Calculated properties

Crystal & Symmetry & Case & Method & Remark & Result \\
\hline
a-In–Ga–Zn–O with cation ratio In:Ga:Zn = 5:1:3 & - & In atom (neighbours O at 2.04, 2.07, 2.12 and 2.17 Å; nearest metal Zn at 2.95 Å; 2.57 Å from the defect) at an O vacancy (charge +1; the missing O was bonded to 4 In; nearest metals In at 2.0 Å, In at 2.3 Å, In at 2.4 Å, In at 2.6 Å and In at 3.7 Å) & DFT (r2SCAN) & a learned potential made the glass; it may ionize in a larger cell; this form is never the stable one in HSE06 & s-orbital spin population in the atom's PAW sphere 0.002 electrons; l = 1 projected spin population in the atom's PAW augmentation sphere 0.000 electrons; net spin of d character in the atom's projector augmented-wave sphere 0.001 electrons \\
the reaction MoN(CO)* → Mo(CO)* + N* on Mo/N-terminated β-Mo2N(001) & - & - & rev-vdW-DF2 & the saddle has no imaginary mode on a rigid slab & stretched Mo-N bond length in the TS geometry (bond breaking) 2.79 Å; net adsorbate charge at the transition state from Bader analysis -1.42 e; ZPE(TS) − ZPE(reactant state) -0.04 eV \\
amorphous In-Ga-Zn oxide (In:Ga:Zn = 4:2:3) & - & O atom (bonded to 1 In and 2 Ga; 2.52 Å from the defect) at an O vacancy holding two H (charge 0; as two H on metals; the missing O was bonded to 2 In and 2 Ga; nearest metals Ga at 1.7 Å, Ga at 2.2 Å, In at 2.4 Å, In at 2.4 Å and Zn at 3.6 Å) & LAK on r²SCAN geometries & such values missed their lab check; a learned potential made the glass; the sign means little, as η is near 1 & NQCC C_Q for ¹⁷O 4.05 MHz \\
dried a-SiO$_{2}$ with strained, exposed Si atoms and 1.4 free OH groups per nm² & - & Al atom (bonded to 3 Cl, and to O of the surface) of intact adsorbed AlCl3, θ = 0.69 nm⁻² & PBEsol ΔSCF on r²SCAN+rVV10 geometries & not checked against measurements; one small patch, and a learned potential made the glass; the surface is metastable, as it has a lower form; at best metastable, as a reacted form is lower & Al 2p3/2 core-level shift with respect to Al bound to 3 Cl atoms in gaseous AlCl$_{3}$ -1.84 eV \\
monoclinic HfO$_{2}$ & No. 14 & molybdenum-for-hafnium substitution, M$_{tot}$ = 2 μ_B at q = 0, M$_{tot}$ = 3 μ_B at q = -1 & r²SCAN + one-dimensional multiphonon theory with HSE06 coupling & such values missed their lab check badly, and real capture can be far faster & electron-capture cross section of the 0 charge state at 300 K, direct multiphonon process 1.2e-15 cm² \\
single Ni impurity on a lattice site in the uppermost plane of the stepped (10$\bar{1}$5) surface of Ru & - & - & rev-vdW-DF2 & this method missed its lab check on pure metals & substitutional formation energy referenced to ferromagnetic solid Ni and to solid Ru -0.31 eV; segregation energy E$_{seg}$ with respect to the same type of site at a depth of 3.9 Å (negative if this site is favoured) -0.67 eV \\
Pca2_1 ZrO$_{2}$ (011) slab in vacuum (8 cation layers) & - & polar direction [001], 1×2 periodicity, OH⁻/H⁺ adsorbed on the positive/negative surface, 3 of each ion per 76 Å² cell & one-shot HSE06 on r²SCAN+rVV10 orbitals and geometries & this method missed its lab check; it may have no barrier to the lower form; sensitive to the arrangement of H; only metastable; the k-mesh can miss a band edge & bulk-referenced IP on the positive side of the polarization 7.34 eV; ionisation energy from the bulk band edge (polarisation's negative face) 7.37 eV \\
rhombohedral LaAlO3 & R-3c & vacancy of O, charge 0, atom: O with 2 Al at 1.90 to 1.92 Å and 4 La at 2.55 to 2.80 Å, 2.7 Å from the defect & HSE06 ΔSCF on r²SCAN geometries & such values missed their lab check & O 1s BE shift vs. pristine crystal 0.01 eV \\
a-InZnO (In:Zn = 1:1) & - & Zn atom (neighbours O at 1.90, 2.01, 2.02 and 2.05 Å; nearest metal In at 2.97 Å; 4.91 Å from the defect) at an O vacancy (charge +1; the missing O was bonded to 1 In and 3 Zn; nearest metals In at 1.7 Å, Zn at 2.2 Å, Zn at 2.4 Å, Zn at 2.9 Å and Zn at 3.3 Å) & HSE06 on r²SCAN geometries & not checked against measurements; a learned potential made the glass; it may ionize in a larger cell; the isotropic part lacks core polarization; this form is never the stable one in HSE06 & isotropic part of the ⁶⁷Zn hyperfine interaction 9.2 MHz; smallest-magnitude principal component of the zinc-67 hyperfine interaction 8.5 MHz; intermediate-magnitude ⁶⁷Zn A-tensor principal component 8.7 MHz; largest-magnitude principal value of the ⁶⁷Zn hyperfine tensor 10.5 MHz \\
Mo & Im-3m & adsorbed atomic N on the (110) surface, unreconstructed, with the step along [1-11], on the vicinal (5 4 -1) surface with terraces 11.5 Å wide, one N per 8.1 Å of step, with N in the terrace's middle, bonded to 3 Mo of the terrace & DFT (PBEsol) & - & perpendicular distance d$_{⊥}$ above the bulk-terminated terrace 1.05 Å; closest N-Mo contact 1.94 Å \\
Mo at the Σ5 (210)[001] symmetric tilt grain boundary in fcc Cu & - & one solute atom per 0.86 nm² & DFT (PBEsol) & the same calculation in r2SCAN missed its lab check & lowest segregation energy, referenced to a substitutional site in bulk Cu (negative values favour segregation) -0.36 eV \\
F occupying the oxygen site in amorphous 1:3:2 In-Ga-Zn oxide & - & average over sites, Fermi energy at the conduction band bottom, with respect to ½F$_{2}$ and ½O$_{2}$ & DD-PBE0 & a learned potential made the glass; not checked against measurements & E^f (q = +1) 0.28 eV \\
a-In–Ga–Zn–O with cation ratio In:Ga:Zn = 2:2:1 & - & Zn atom (bonded to 4 O at 1.89 to 2.22 Å), defect-free, melt-quenched sample 2 & HSE06 on r²SCAN geometries & such values missed their lab check; a learned potential made the glass & nuclear quadrupole coupling constant C_Q of ⁶⁷Zn 23.9 MHz \\
(101)[010] symmetric tilt grain boundary in C11b WSi2 & - & pulled along its normal at 0 K with the lateral lattice held, 24-site bicrystal 3.2 Å across at its narrowest with boundaries 12 Å apart & DFT (r2SCAN) & not checked against measurements; too small to tell from the scatter between runs & change in the ideal tensile strength from the perfect crystal's (that being pulled the same way in its smallest cell) -9.7 % \\
surface step Al(acac)I2(ads) → Al(acac)I(ads) + I(ads) on RhAl(110) (Al/Rh termination) & - & acac: acetylacetonate & harmonic transition-state theory on RPBE//rev-vdW-DF2 & the barrier may be too low, as DFT didn't follow the whole path & log10 γ at 300 °C, γ = reaction probability per gas-surface collision 0.0 \\
aqueous cleavage of the Si-O bond of Si(OH)2-O in the ring Si(OH)2O(Si(OH)2O) (a cluster model of strained SiO2) by water (helped by H3PO4) & - & 3 extra explicit H2O, [etchant] = 1 M, associative pathway & ωB97M-V/SMD//B3LYP-D4 & this method missed its lab check & electronic energy of the post-reaction complex with respect to the separated reactants -148.4 kJ mol⁻¹ \\
rutile O$_{2}$Ti & - & vacancy–aluminum defect pair (Vac$_{\mathrm{O}}$–Al$_{\mathrm{Ti}}$), charge 0, spin 1/2, about C1 symmetry, nucleus: Ti with 6 O at 1.91 to 2.01 Å, 3.54 Å from the atom with the most spin & DD-PBE0 on HSE06 geometries & hardly checked against measurements for such a metal; much of the isotropic part may be the PAW potential's error; the orbital term is left out, and may be large & isotropic part of the ⁴⁷Ti hyperfine tensor -3.45 MHz \\
amorphous Al2O3 with 7.2 OH per nm² & - & surface O atom (bonded to H and 2 Al; donating an H bond to O; 2.5 Å below the adsorbate-free surface's top heavy atom) beside intact adsorbed SiHCl3, coverage 0.90 per nm² & HSE06 ΔSCF on r²SCAN+rVV10 geometries & its lab check passed, but had no case like this; one small patch, and a learned potential made the glass; the surface is metastable, as it has a lower form; at best metastable, as a reacted form is lower; a bond of the surface opens & O 1s core-electron binding energy (CEBE) from the adsorbate-free substrate's vacuum level on a scale anchored to one measured line 537.91 eV; O 1s CLS relative to the substrate component 1.92 eV \\
gas-phase dissociative electron attachment e⁻ + Ti(NEtMe) → Ti⁻ + NEtMe & - & - & CCSD(T)//ωB97X-D3(BJ) & not checked against measurements; a ground state's spin is unsure & thermochemical reaction threshold ΔE(0 K) 2.93 eV \\
gaseous Ga(allyl)2⁺ & - & cation of: bis(allyl)gallium & ωB97M-V//ωB97X-D3(BJ) & - & GS spin multiplicity 1 \\
gaseous SiH(OH2) & - & name: aquahydridosilicon & ωB97M-V//ωB97X-D3(BJ) & not checked against measurements & IP_ad 6.22 eV \\
wurtzite Al$_{0.67}$Sc$_{0.33}$N doped with Ge (18.8% of cation sites), charge-compensated by cation vacancies (6.25% of cation sites) & - & 0 GPa, Al$_{20}$Sc$_{16}$Ge$_{9}$N$_{48}$ quasirandom supercell, single configuration & DFT (PBEsol) & not checked against measurements & a 3.303 Å; c 4.916 Å \\
fluorine-doped silicate glass (SiOF) with 7 at% F (Si$_{36}$F$_{8}$O$_{68}$ supercell) & - & reaction Si-O + HF → Si-F + H-O of one molecule with one Si-O bond, one scissile bond of 1.63 Å selected for a low-lying transition state, with 4 O around the target Si and 2 Si around the leaving O, whose other bond is at 132° to it & r²SCAN+rVV10 & the glass is a bond-switching model & zero-point energy correction to the pre-reaction complex energy (relative to the free gas and the empty glass) 0.06 eV; ZPVE contribution to the reaction energy ΔE$_{r}$ (w.r.t. the gas-phase reactant and guest-free glass) 0.11 eV \\
intermediate complex in the ligand exchange MoO$_{2}$Cl$_{2}$ + BH$_{3}$ → MoH(O)$_{2}$Cl + BH$_{2}$Cl in the gas phase & - & on the singlet surface, new bonds made with the old ones still present & ωB97M-V//ωB97X-D3(BJ) & not checked against measurements & relative enthalpy at 298 K (vs. separated reactants) -43.0 kJ mol⁻¹ \\